DFT results

Sn2La2Sr (space group P4/mbm) by r2SCAN -> cell length a 9.085 Å, c 4.194 Å, calculated density 5.784 g cm⁻³, mean nearest-neighbour (NN) spacing 3.333 Å, shortest interatomic distance 3.320 Å
Ti2Sn (space group P63/mmc), W substituting for Ti (11-fold site), 1 in 24 by r2SCAN -> cell length a 4.734 Å, c 5.614 Å, average distance from the impurity site to the 11 nearest atoms 2.912 Å, change in average atomic volume -0.150 %
InYSe2 (space group R-3m) by r2SCAN -> cell length a 4.138 Å, c 23.16 Å, calculated density 5.248 g cm⁻³, mean nearest-neighbour (NN) spacing 2.979 Å, average bond length from Y to its 6 closest atoms 2.877 Å
Ni2Co2Ru (space group C2/m) by PBEsol -> cell length a 8.294 Å, b 2.507 Å, c 6.106 Å, calculated density 10.13 g cm⁻³, mean nearest-neighbour (NN) spacing 2.450 Å, cell angle beta (conventional cell) 119.7 degrees
HgCd2S2Se (space group Imm2) by r2SCAN -> cell length a 4.231 Å, b 4.233 Å, c 17.90 Å
In5AlN6 (space group P3m1) by r2SCAN -> cell length a 3.461 Å, c 17.07 Å
Pb3O4 (space group Pbam), Ni substituting for Pb (site 1 of 2), 1 in 12 by r2SCAN -> cell length a 6.914 Å, b 9.776 Å, c 3.360 Å, average distance from the impurity site to the 6 nearest atoms 1.937 Å, change in average atomic volume -4.847 %
Bi2SnCd (space group I-42d) by r2SCAN -> cell length a 6.765 Å, c 13.38 Å, calculated density 7.041 g cm⁻³, mean nearest-neighbour (NN) spacing 2.912 Å, average bond length from Bi to its 4 closest atoms 2.919 Å
Ti6CBi2 (space group I4/mmm) by PBEsol -> cell length a 5.949 Å, c 8.330 Å, calculated density 8.081 g cm⁻³, mean nearest-neighbour (NN) spacing 2.317 Å, shortest interatomic distance 2.132 Å
Ge4SSe2Te, Br_Se (site 1 of 2) in a sheet, substitution level 1/8 by PBEsol -> cell length a 3.881 Å, b 8.435 Å, thickness t measured between outermost atomic centres 4.004 Å, average distance from the impurity site to the 3 nearest atoms 2.814 Å, ΔA_atom/A_atom 0.324 %
Ga3Au4Sb3 (space group P3m1), In_Au (site 3 of 4), substitution level 1/12 by r2SCAN -> cell length a 4.443 Å, c 13.16 Å, average distance from the impurity site to the 8 nearest atoms 2.935 Å, change in average atomic volume 1.745 %
PuPt2Si2 (space group P4/nmm) by PBEsol (remark: not the ground state) -> cell length a 4.179 Å, c 9.782 Å, calculated density 13.42 g cm⁻³, mean nearest-neighbour (NN) spacing 2.561 Å, shortest interatomic distance 2.377 Å
ZnLaSi (space group P63/mmc), In_Si, substitution level 1/12 by r2SCAN -> cell length a 4.243 Å, c 17.67 Å, average distance from the impurity site to the 3 nearest atoms 2.568 Å, change in average atomic volume 1.548 %
Ag3LiCl4 (space group I-42m), S_Cl, with 6.25% sulfur by PBEsol -> cell length a 5.654 Å, c 11.49 Å, average distance from the impurity site to the 4 nearest atoms 2.368 Å, change in average atomic volume -4.447 %
C14 WFe2, Hf_W, with 25% hafnium by PBEsol (remark: doubtful) -> cell length a 4.658 Å, c 7.721 Å, average distance from the impurity site to the 16 nearest atoms 2.792 Å, change in average atomic volume 2.754 %
Hg5S2Te3 (space group I-4m2), As substituting for S, 1 in 10 by r2SCAN -> cell length a 4.465 Å, c 31.66 Å, average distance from the impurity site to the 4 nearest atoms 2.577 Å, change in average atomic volume 0.126 %